Calculated properties

compound; case; method; remark; log10 of the prefactor of the reaction from the adsorbed state in s⁻¹ (250 °C); log10 of the rate constant of the reaction from the adsorbed state in s⁻¹ (250 °C)
bare W(110); "reaction MoO2(acac)2 → MoO(acac)2* + O* (MoO2(acac)2 = bis(acetylacetonato)dioxomolybdenum) at a full inhibitor layer of acetic acid (bound by AcOH → C2H3O2* + ½ H2; 7.4 per nm²), 1.48 nm² cell, gas at 10 Pa"; transition-state theory on r2SCAN+rVV10; "not checked against measurements; from a constrained structure, not a true saddle; the inhibitors move aside, over an unknown barrier; with estimated vibrations"; 9.1; -34.2
bare copper(111); "reaction HfCl4 → HfCl3* + Cl* at a full inhibitor layer of p-toluidine (bound by toluidine → C7H8N* + ½ H2; 4.0 per nm²), 1.48 nm² supercell, gas pressure 10 Pa"; transition-state theory on r2SCAN+rVV10; "not checked against measurements; from a constrained structure, not a true saddle; the inhibitors move aside, over an unknown barrier; the top may be a constrained point on the way into the layer; with estimated vibrations"; 13.1; 3.2
amorphous HfO2 (6.7 OH per nm²) after chemisorption of CoCp2 as O-Co(C5H5)* at O-H* sites with release of CpH; reaction Co(C5H5)* + H2 → CoH(C5H5)* + H* (with that H on an atom that held the fragment), 1.19 nm² supercell, gas pressure 10 Pa; transition-state theory on r2SCAN+rVV10; "not checked against measurements; one patch of a glass that a learned potential made; the precursor's own reaction is doubtful; the reference surface relaxed to a lower form; with estimated vibrations"; 9.9; 3.2
O-precovered Ru(0001) (θ = 0.25 ML, hcp hollows, 2×2 structure); "reaction Ru(EtCp)2 → C14H17Ru* + H* (by C-H scission, with the H going to the surface's O; Ru(EtCp)2 = bis(ethylcyclopentadienyl)ruthenium) at a full inhibitor layer of aniline (bound by aniline → C6H6N* + ½ H2; 4.0 per nm²), 1.76 nm² supercell, gas pressure 10 Pa"; transition-state theory on r2SCAN+rVV10; "not checked against measurements; the inhibitors move aside, over an unknown barrier; with estimated vibrations"; 13.5; -9.2